Simulation summary

Ba₂V₂O₇ (barium pyrovanadate) (C2/m), (110) surface, 18.5 Å film
functional: DFT-HSE06
ionization potential: 6.7 eV

SrWO₄ (strontium tungstate) (Cmc2₁), (110) surface, 7.5 Å film
functional: DFT-PBEsol
ionization potential: 5.8 eV

NaAg₂Cl₃ (I4/mmm), (100) surface, 3.9 Å film
functional: MS1
ionization potential: 6.0 eV

SrTe₃ (P4̄2₁m), (100) surface, 11.6 Å film
functional: DFT (LDA)
ionization potential: 5.3 eV

HgZn₂SSe₂ (Cm), (010) surface, 8.0 Å film
functional: DFT (LDA)
ionization potential: 5.9 eV

VPt₃S₄Se₄ (Pm), atomically thin sheet, 1 layer
functional: DFT-r2SCAN
remark: doubtful
ionization potential: 5.6 eV

anticotunnite lithium sulfide, (010) surface, 5.6 Å film
functional: DFT-HSE06
ionization potential: 5.8 eV

InSiO₃ (P3̄1m), (112̄0) surface, 4.8 Å film
functional: DFT (LDA)
ionization potential: 7.3 eV

Rb2PdSSe (Cmc21), (100) surface, 3.7 Å film
functional: HISS
ionization potential: 3.5 eV

CuInS2, (010) film, about 8 Å thick (on the ordered crystal's own axes)
functional: DFT-HSE06
ionization potential: 5.9 eV

SrPb₂O₂Cl₂ (C2/m), atomically thin sheet, 2 layers
functional: DFT-r2SCAN
ionization potential: 6.3 eV

KCrOsO₆ (P312), (112̄0) surface, 5.1 Å film
functional: DFT-r2SCAN
remark: not the ground state
ionization potential: 6.0 eV

ordered InTe₀.₅S₀.₅ (R3m), atomically thin sheet, 1 layer
functional: rVV10
remark: doubtful
ionization potential: 5.9 eV

RbKSc₂As₂O (I4mm), (100) surface, 4.3 Å film
functional: DFT-HSE06
ionization potential: 2.5 eV

ordered Mg₀.₅Hg₀.₅S (Cm), (010) surface, 10.3 Å film
functional: SCAN+rVV10
ionization potential: 6.2 eV

scheelite-type calcium molybdate, (001) surface, 8.5 Å film
functional: DFT-r2SCAN
ionization potential: 7.7 eV

NaLiZnO2 (C2/m), (100) surface, 5.3 Å film
functional: DFT-r2SCAN
ionization potential: 4.0 eV

LaScO₃ (lanthanum scandate) (P6̄m2), (112̄0) surface, 14.8 Å film
functional: HISS
ionization potential: 6.2 eV

Ca₃VN₃ (Cmcm), (001) surface, 12.5 Å film
functional: HISS
ionization potential: 3.5 eV

AgZn2AlSe4 (I-42m), (100) surface, 14.4 Å film
functional: vdW-DF-cx
ionization potential: 5.5 eV

CsAcS₂ (R3̄m), (112̄0) surface, 8.9 Å film
functional: HLE17
ionization potential: 5.0 eV

NiAgSe₃ (C2/m), (010) surface, 5.8 Å film
functional: DFT-HSE06
ionization potential: 5.7 eV

Cd₃SSeTe (Imm2), (100) surface, 4.4 Å film
functional: DFT-PBEsol
ionization potential: 5.4 eV

SrPtH4 (Immm), (001) surface, 14.0 Å film
functional: WC
ionization potential: 6.0 eV